## Ti3SrBa2O9 (Cm)
hybrid DFT (HSE06) results
calculated widest DOS gap near the Fermi level EF: 3.577 eV
calculated HOMO-LUMO energy gap ΔEHL: 3.577 eV

## TiCrMnAl (F-43m), (110) surface, 6.3 Å film
DFT (PBEsol) results
remark: doubtful
work function: 4.40 eV

## Ti4InBiN2 (P-6m2), neutral Bi-on-Ti antisite (site 2 of 2), 32-atom cell, from the pure elements
PET-OMAD-S (machine-learned potential) results
defect formation energy: 4.84 eV

## SnAg7Au3 (P3m1), neutral silver-site vacancy (next to 7 Ag, 2 Au and 2 Sn), 33-atom supercell
DFT (PBEsol) results
electronic density of states near the Fermi level (within about 0.4 eV): 0.291 states/eV per atom

## gallium monoxide (P41212), (0 0 1) surface plane, 9.0 Å thick film
DFT (r2SCAN) results
specific surface energy: 1.77 J/m2

## AuMg2Sr (Cmcm)
MACE-MPA-0 (machine-learned potential) results
arithmetic mean of the Voigt and Reuss shear moduli: 18.71 GPa
modulus of elasticity (Hill average): 46.25 GPa
ν_VRH: 0.236
speed of sound (longitudinal, polycrystalline): 3.231 km s⁻¹
transverse acoustic velocity vT in polycrystalline form: 1.899 km s⁻¹
Debye temperature from elastic constants: 209.8 K

## La4Ba (I4/mmm)
DFT (PBEsol) results
elastic constant C33: 36.46 GPa
elastic constant C44: 18.42 GPa
ν_VRH: 0.207
speed of sound (longitudinal, polycrystalline): 2.565 km s⁻¹
transverse acoustic velocity vT in polycrystalline form: 1.559 km s⁻¹
Debye temperature from elastic constants: 154.2 K

## Al2NiIr2MnTi2 (P-4m2), neutral manganese-on-iridium antisite defect (site 2 of 2), pure-element reservoirs, 32-atom supercell
vdW-DF-cx results
remark: doubtful: it includes the strain energy of another functional's geometry
defect formation energy: 1.76 eV

## Zn2Cd2S3Se (P2), neutral zinc-site vacancy (next to 4 S), pure-element reservoirs, 32-atom supercell
DFT-LDA results
remark: doubtful: it includes the strain energy of another functional's geometry
defect formation energy: 3.93 eV

## Cd3MgS2Se2 (Amm2), neutral selenium-on-sulfur antisite defect (next to 4 Cd), pure-element reservoirs, 32-atom supercell
PET-OMAD-S (machine-learned potential) results
defect formation energy: 0.16 eV

## VMo2O6 (P42/mnm), (0 0 1) surface plane, 4.2 Å thick film
hybrid DFT (HSE06) results
remark: doubtful: it includes the strain energy of another functional's geometry
specific surface energy: 1.32 J/m2

## Al2InNiIr2Ti3 (Amm2)
HSE12s results
calculated band-gap energy: 0.00 eV

## SrIr2Si2 (I4/mmm), neutral Ir-on-Si antisite, 45-atom cell, from the pure elements
r2SCAN+SOC results
remark: doubtful: it includes the strain energy of another functional's geometry
defect formation energy: 2.41 eV

## ZnCdMg2O4 (P-4m2), neutral zinc-site vacancy, 32-atom supercell
hybrid DFT (HSE06) results
average outward displacement of the defect's nearest neighbors: 0.353 angstrom
maximum host-atom displacement Δr_max: 0.356 angstrom

## HfBiCuS4 (Imma), tantalum-on-hafnium substitution, site fraction 1/4
AM05 results
calculated HOMO-LUMO energy gap ΔEHL: 0.000 eV

## Ni2CoMo2Si4 (P-3m1), (11-20) surface plane, 7.5 Å thick film
DFT (r2SCAN) results
calculated band-gap energy: 0.00 eV

## Au5Hf (C2/m)
hybrid DFT (HSE06) results
electronic density of states near the Fermi level (within about 0.2 eV): 0.358 states/eV per atom

## LaRh2CoB (P2/m), Fe substituting for Co, 1 in 6
DFT (r2SCAN) results
substitution energy E_sub: 0.48 eV

## Ag3SiTe4 (I-42m), arsenic-on-silicon substitution, site fraction 1/5
hybrid DFT (HSE06) results
electronic density of states near the Fermi level (within about 0.4 eV): 0.451 states/eV per atom

## Bi2BaO6 (Fddd), tungsten-on-bismuth substitution, site fraction 1/8
PET-OMAD-S (machine-learned potential) results
substitution energy E_sub: -5.69 eV

## Hf2CoSi2 (C2/m), (010) surface, 5.8 Å film
EV93 results
electronic density of states near the Fermi level (within about 0.2 eV): 0.958 states/eV per atom

## NiRhLaSi2 (I-4m2), (1 0 0) surface plane, 8.1 Å thick film
DFT (r2SCAN) results
electronic density of states near the Fermi level (within about 0.2 eV): 0.505 states/eV per atom

## IrZrAs (P31m), neutral arsenic-site vacancy (next to 3 Ir and 6 Zr), 27-atom supercell
HISS results
electronic density of states near the Fermi level (within about 0.4 eV): 0.361 states/eV per atom

## Sn2Ge2STe3 (R3m), antimony-on-tin substitution (3-fold site), site fraction 1/8
TPSS results
remark: doubtful: it includes the strain energy of another functional's geometry
substitution energy E_sub: 1.18 eV

## HgTb (Pm-3m), (1 1 0) surface plane, 5.2 Å thick film
DFT (r2SCAN) results
electronic density of states near the Fermi level (within about 0.2 eV): 1.902 states/eV per atom
spin polarization near EF: -42.93 %
highest spin magnetic moment among all atomic sites: 5.879 μ_B

## ZrPt5As (P4/mmm), Si substituting for As, 1 in 4
DFT (r2SCAN) results
electronic density of states near the Fermi level (within about 0.4 eV): 0.369 states/eV per atom

## MoNbSSe3 (Pmm2), neutral niobium-site vacancy (next to 6 Se), 24-atom supercell
HISS results
remark: doubtful: the cell, or its vacuum, may be too small for this result
electronic density of states near the Fermi level (within about 0.4 eV): 0.257 states/eV per atom

## WCr7 (R-3m), neutral Cr vacancy (next to 7 Cr and 1 W), 32-atom cell
DFT (r2SCAN) results
average outward displacement of the defect's nearest neighbors: -0.022 angstrom
maximum host-atom displacement Δr_max: 0.095 angstrom

## NiCo3Ti2Si2Ge2 (C2)
DFT (r2SCAN) results
volumetric mass density: 6.732 g/cc
avg. NN distance rNN: 2.329 angstrom
unit-cell parameter a: 9.881 angstrom
unit-cell edge length b: 5.161 angstrom
lattice parameter c: 5.153 angstrom
conventional unit cell angle β: 90.08 deg

## Ti5O2, (001)-oriented slab, ≈8 Å thick, Ti → Hf substitution at the outermost Ti sites
rev-vdW-DF2 results
electronic density of states near the Fermi level (within about 0.2 eV): 0.834 states/eV per atom

## scheelite-type yttrium orthovanadate (I41/a), phosphorus-on-oxygen substitution, site fraction 1/16
DFT (PBEsol) results
remark: doubtful
calculated widest DOS gap near the Fermi level EF: 0.506 eV
measured: undoped YVO4 (I41/amd): band gap = 3.5 eV

## AlIn4P4Sb (I-4m2), (1 0 0) surface plane, 6.3 Å thick film
PET-OMat-S (machine-learned potential) results
specific surface energy: 0.56 J/m2